DFT results

With DFT-PBEsol, we obtain for HfTa2N (space group P4/nmm) a bulk modulus of 228 GPa.

With DFT-r2SCAN, we obtain for TbNbRu2 (space group Fm-3m) a bulk modulus of 181 GPa.

With DFT-r2SCAN, we obtain for Th2AsON (space group P3m1) a bulk modulus of 135 GPa.

With r2SCAN+rVV10, we obtain for Ca3Mg4Sn4 (space group Immm) a bulk modulus of 46 GPa.

Calculations on Sr2Al2Si3 (space group C2/m) with DFT-r2SCAN yield a bulk modulus of 54 GPa.

With r2SCAN+rVV10, we obtain for ThTa2O7 (space group C2/m) a bulk modulus of 193 GPa.

With r2SCAN+rVV10, we obtain for CsGeTaS5 (space group P-1) a bulk modulus of 23 GPa.

Calculations on Y6As5 (space group C2/m) with DFT-PBEsol yield a bulk modulus of 71 GPa.

With DFT-r2SCAN, we obtain for YPt4Ga6 (space group P-6m2) a bulk modulus of 147 GPa.

Calculations on ErZnAsO (space group P4/nmm) with DFT-r2SCAN yield a bulk modulus of 87 GPa.

With DFT-r2SCAN, we obtain for Mo11Cr5 (space group Pm) a bulk modulus of 206 GPa.

Calculations on RbLiCdSe2 (space group I-4m2) with DFT-r2SCAN yield a bulk modulus of 24 GPa.

With DFT-r2SCAN, we obtain for AgMg2AlTe4 (space group I-42m) a bulk modulus of 41 GPa.

With DFT-r2SCAN, we obtain for Zr3Se4 (space group Cmmm) a bulk modulus of 86 GPa.

Calculations on MnSc2S4 (space group Fd-3m) with DFT-r2SCAN yield a bulk modulus of 76 GPa.

Calculations on CuCo4GaSe8 (space group F-43m) with DFT-r2SCAN yield a bulk modulus of 97 GPa.